First-principles data

Ba2NbZrO6 in P4/mmm, No. 123 by DFT-PBEsol => density of electronic states g(E) within roughly 0.4 eV on either side of the Fermi level 0.202 states/eV per atom
Ba2ZrTiO6 in Fm-3m, No. 225 by DFT (LDA) => mean atomic volume 13.2 Å³ per atom
SiGe in Cm, No. 8, Si_Ge^0 defect (site 3 of 5), 30-atom cell, Ge-rich growth conditions by DFT-r2SCAN (remark: doubtful: it includes the strain energy of another functional's geometry) => defect formation enthalpy ΔHf 0.00 eV
Ti2NbN3 in I4/mmm, No. 139, (001) slab, thickness t = 6.4 Å by DFT-PBEsol => surface formation energy 1.58 J/m2
CoPt2Ni2 in Imm2, No. 44, (010) slab, thickness t = 7.2 Å by DFT-r2SCAN => density of electronic states g(E) within roughly 0.2 eV on either side of the Fermi level 0.956 states/eV per atom, spin polarization around the Fermi energy -67.54 %, maximum atom-resolved spin moment 2.143 Bohr magnetons
NiCuAlIn in I4/mmm, No. 139 by DFT-r2SCAN (remark: doubtful: it includes the strain energy of another functional's geometry) => E_form -0.17 eV/atom
Pt3PdSi4 in Pm, No. 6 by DFT-r2SCAN => density of electronic states g(E) within roughly 0.4 eV on either side of the Fermi level 0.235 states/eV per atom
Fe5Ni2 in C2/m, No. 12, (100) slab, thickness t = 12.2 Å by PET-OMat-S (machine-learned potential) => surface formation energy 2.32 J/m2
In4S5Se in C2, No. 5, (100) slab, thickness t = 14.6 Å by DFT-PBE => theoretical min. direct gap 0.514 eV
WMoO6 in Pmn21, sheet, 2 layers by DFT-r2SCAN => IP 8.52 eV
InGa3Se2S2 in P3m1, neutral Ga vacancy (next to 1 Ga and 3 Se), 32-atom cell by PBE+D4 (remark: doubtful: the moment doesn't fit the electron count, so bands are partly filled on this k-mesh) => total spin magnetic moment of the cell 0.778 Bohr magnetons, maximum atom-resolved spin moment 0.273 Bohr magnetons
NaS2 in I-42d by DFT-PBE => E_form -0.60 eV/atom; vs observed: formation enthalpy -49.2 kcal/mol (298 K)